Simulation summary

Calculations on AuAgCa$_{4}$O$_{6}$ (#12) (1 + 1 superlattice) with SevenNet-l3i5 (machine-learned potential) yield a formation energy of -1.96 eV per atom.
With PBEsol, we obtain for CoRuIrMgC (#47) (3 + 3 superlattice) a D$_{calc}$ of 10.62 g cm⁻³, a mean nearest-neighbour distance of 2.102 angstrom, a cell parameter a of 3.753 angstrom, a length of lattice vector b of 4.028 angstrom, a cell length c of 12.06 angstrom and a mean nearest-neighbour (NN) distance of ruthenium for a coordination number of 2 of 2.003 angstrom.
Calculations on InAlPt (#123) (2 + 2 superlattice) with SevenNet-l3i5 (machine-learned potential) yield a formation energy of -0.71 eV per atom.
Calculations on AuPtTaMg (#123) (2 + 2 superlattice) with WC yield a density of electronic states g(E) within roughly 0.4 eV on either side of the Fermi level of 0.549 states/eV per atom.
With TASK, we obtain for an isolated sheet of ZnSnS$_{2}$ (two layers, turned 180°, S over S) (remark: doubtful) a vacuum work function of 2.52 eV.
With r2SCAN, we obtain for HfRbCsF$_{4}$Br$_{2}$ (#10) (2 + 2 superlattice) a mean nearest-neighbour (NN) distance of cesium for a coordination number of 4 of 3.018 angstrom and a mean nearest-neighbour (NN) distance of rubidium for a coordination number of 4 of 2.933 angstrom.
With HISS, we obtain for Co$_{3}$PtZr$_{2}$Si$_{2}$Ge$_{2}$ (#25) (1 + 1 superlattice) a cell volume per atom of 14.1 Å^3/atom.
Calculations on Ni$_{2}$SrBaS$_{6}$ (#187) (1 + 1 superlattice) with MACE-MPA-0 (machine-learned potential) yield a formation energy of -0.89 eV per atom.
With HSE06+D3(BJ), we obtain for a sheet of Co2AsTe2 a computed band-gap energy of 0.00 eV.
With PET-OMat-S (machine-learned potential), we obtain for TiZrNi$_{2}$ (#2) (4 + 4 superlattice) a G$_{Hill}$ of 35.73 GPa, an aggregate Young's modulus Y (VRH) of 98.88 GPa, a Poisson's ratio from the Hill-averaged bulk and shear moduli of 0.384, a longitudinal sound velocity v$_{l}$ (polycrystalline) of 5.218 km/s, a v$_{t}$ (polycrystal) of 2.265 km/s and a Debye temperature Θ$_{D}$ from the average sound velocity of 306.9 K.
With PBEsol+DMFT, we obtain for RbFe$_{2}$Se$_{2}$ (#139) a highest long-lived on-site d-electron moment in the paramagnetic (PM) phase of 2.631 μB and a largest instantaneous d-shell moment m$_{inst}$ of 2.823 μB.
Calculations on SnTiO$_{4}$ (#13) (1 + 1 superlattice) with LAK yield a computed band-gap energy of 3.28 eV.
With HSEsol, we obtain for Sn$_{2}$PtSrGe (#107) a density of electronic states g(E) within roughly 0.4 eV on either side of the Fermi level of 0.235 states/eV per atom.
With PBEsol, we obtain for Rh$_{4}$ZrY$_{3}$ (#123) a cell volume per atom of 18.9 Å^3/atom.
With r2SCAN, we obtain for niobium subcarbide (Nb$_{2}$C) (#164) a density of electronic states g(E) within roughly 0.4 eV on either side of the Fermi level of 0.412 states/eV per atom.
Calculations on Ni$_{3}$RuTaTi (#160) with HSE06 yield a formation energy of -0.20 eV per atom.
Calculations on Ni$_{2}$ZrHfSi$_{2}$Ge$_{2}$ (#6) (2 + 2 superlattice) with PBEsol yield a density of electronic states g(E) within roughly 0.4 eV on either side of the Fermi level of 0.607 states/eV per atom.
With PBEsol, we obtain for Sc$_{4}$As$_{2}$BiSb (#166) (2 + 2 superlattice) a formation energy of -1.12 eV per atom.
Calculations on NiCuU$_{2}$P$_{4}$ (#11) (2 + 2 superlattice) with HSE06 yield a net spin moment of 0.49 μ_B/atom.
Calculations on Ir$_{2}$NbTiSiGe (#187) (2 + 2 superlattice) with PET-OMat-S (machine-learned potential) yield a cell volume per atom of 15.2 Å^3/atom.
With PET-OMat-S (machine-learned potential), we obtain for Zn$_{2}$CuLaGe (#44) a G$_{Hill}$ of 37.27 GPa, an aggregate Young's modulus Y (VRH) of 96.50 GPa, a largest normal-mode wavenumber at the simulation cell's Brillouin-zone center of 203.6 cm-1, a Poisson's ratio from the Hill-averaged bulk and shear moduli of 0.295, a longitudinal sound velocity v$_{l}$ (polycrystalline) of 4.258 km/s and a v$_{t}$ (polycrystal) of 2.297 km/s.
With PET-OMAD-S (machine-learned potential), we obtain for BaSrIr2 (Pmc21) a formation energy of -0.13 eV per atom.
Calculations on PtNiMo$_{2}$ (#10) (2 + 2 superlattice) with SevenNet-0 (machine-learned potential) yield a formation energy of -0.23 eV per atom.
With rev-vdW-DF2, we obtain for TaZrC$_{2}$ (#166) (1 + 1 superlattice) a density of electronic states g(E) within roughly 0.4 eV on either side of the Fermi level of 0.273 states/eV per atom, a G$_{Hill}$ of 206.2 GPa, an aggregate Young's modulus Y (VRH) of 497.8 GPa, a Poisson's ratio from the Hill-averaged bulk and shear moduli of 0.207, a longitudinal sound velocity v$_{l}$ (polycrystalline) of 7.338 km/s and a v$_{t}$ (polycrystal) of 4.460 km/s.
With PBEsol, we obtain for InAl2GaAsPSb2 (P1) (2 + 2 superlattice) a cell volume per atom of 26.2 Å^3/atom.
Calculations on CdNb$_{2}$Zr (#131) with HSE06 yield a cell volume per atom of 19.4 Å^3/atom.
With r2SCAN, we obtain for Ba$_{2}$SbSnP (#11) a cell volume per atom of 38.1 Å^3/atom.
Calculations on wurtzite magnesium sulphide (#186) with HISS yield a single-crystal elastic constant C33 of 89.28 GPa, a single-crystal elastic constant C44 of 20.86 GPa, a Poisson's ratio from the Hill-averaged bulk and shear moduli of 0.343, a longitudinal sound velocity v$_{l}$ (polycrystalline) of 6.598 km/s, a v$_{t}$ (polycrystal) of 3.223 km/s and a Debye temperature Θ$_{D}$ from the average sound velocity of 381.7 K.
Calculations on Al$_{2}$Au$_{2}$Ni$_{2}$ZrHf (#156) (1 + 1 superlattice) with r2SCAN yield a D$_{calc}$ of 10.62 g cm⁻³, a mean nearest-neighbour distance of 2.550 angstrom, a cell parameter a of 4.246 angstrom, a cell length c of 8.366 angstrom, an average nearest-neighbor distance for zirconium atoms of 2.542 angstrom and an average nearest-neighbor distance for hafnium atoms of 2.511 angstrom.
With HSE06, we obtain for Al$_{2}$AgS$_{3}$Br (#8) a computed band-gap energy of 3.32 eV.
Calculations on AuAgK$_{2}$Rb$_{2}$P$_{2}$ (#6) (2 + 2 superlattice) with HSE06 yield an effective mass of electrons of 0.37 m₀.
Calculations on PdPtMo (#44) with MS-B86bl (remark: doubtful: it includes the strain energy of another functional's geometry) yield a formation energy of -0.30 eV per atom.